| Compound | Space group | Case | Method | Remark | Result |
|---|---|---|---|---|---|
| tetragonal In₂Ba₄O | I4₁/amd, no. 141 | indium-site silicon (Si_In), 1 of 8 replaced | DFT-r2SCAN | - | substitutional energy 0.6 eV |
| RbKAuSb | P21/m | Ba substituting for Rb, 1 in 8 | DFT-PBEsol | - | substitutional energy -0.2 eV |
| tetragonal InPd₂Tm₂ | P4/mbm, no. 127 | - | DFT-PBEsol | - | lattice constant a 7.510 angstrom; unit cell dimension c 3.761 angstrom; mass per unit volume 10.42 g/cm³; mean nearest-neighbour (NN) spacing 2.829 angstrom; separation of the closest pair of atoms 2.773 angstrom |
| tetragonal SnAg₈(001) surface | I4/mmm, no. 139 | film 6.1 angstroms in thickness | HISS | doubtful | D(E) averaged from about 0.2 eV below to about 0.2 eV above EF 0.227 states/eV per atom |
| monoclinic ordered Sn₀.₁₈₇₅Si₀.₈₁₂₅ | Pm, no. 6 | tin-site lead (Pb_Sn) (site 2 of 3), 1 of 6 replaced | HSE12s+SOC | - | calculated largest eigenvalue gap in the neighborhood of the Fermi level 0.280 eV; calculated energy gap between occupied and unoccupied states 0.280 eV |
| tetragonal AlInMg | I4mm, no. 107 | neutral aluminum vacancy (V_Al), 27 atoms per supercell, pure elements as reference | DFT-HSE06 | doubtful: it includes the strain energy of another functional's geometry | E_f 0.1 eV |
| orthorhombic ordered Cd₀.₄Zn₀.₆S₀.₈Se₀.₂(010) surface | Imm2, no. 44 | film 7.9 angstroms in thickness | HISS | - | electron affinity χ 3.6 eV |
| rhombohedral SnInAu₂(11-20) surface | R3m, no. 160 | film 5.9 angstroms in thickness | DFT-HSE06 | doubtful | work function Φ 4.3 eV |
| orthorhombic CrSbS₃(001) surface | Pnma, no. 62 | film 18.8 angstroms in thickness | DFT-PBEsol | - | max. atomic spin moment ms 2.770 Bohr magnetons |
| corundum-type V₂O₃ | - | vanadium-site zirconium (Zr_V), 1 of 16 replaced | DFT-r2SCAN | - | D(E) averaged from about 0.4 eV below to about 0.4 eV above EF 0.437 states/eV per atom; spin polarisation near the Fermi level 99.36 %; net spin magnetic moment per cell 31 Bohr magnetons; max. atomic spin moment ms 1.723 Bohr magnetons |
| tetragonal TaNaN₂(110) surface | I-42d, no. 122 | film 3.8 angstroms in thickness | HISS | - | electron affinity χ 2.5 eV |
| hexagonal NiPdCo₂ | P-6m2, no. 187 | - | DFT-HSE06 | - | magnetic moment per atom 1.2 μB per atom |
| Pb4S3Se | Pmmn | (010) surface, 9.0 Å film | DFT-PBEsol | - | electron affinity χ 3.6 eV |
| tetragonal La₄Ba₂As₃N₂(101) surface | I4/mmm, no. 139 | film 4.8 angstroms in thickness | DFT-PBEsol | - | D(E) averaged from about 0.2 eV below to about 0.2 eV above EF 0.591 states/eV per atom |
| monoclinic ordered Mg₀.₄Cd₀.₄Hg₀.₂S(010) surface | Cm, no. 8 | film 8.2 angstroms in thickness | DFT-r2SCAN | - | ionization energy 6.4 eV |
| Ti₂CO | - | (110) thin film, t ≈ 8 Å, outermost Ti atoms replaced with V | DFT-r2SCAN | doubtful | work function Φ 4.2 eV |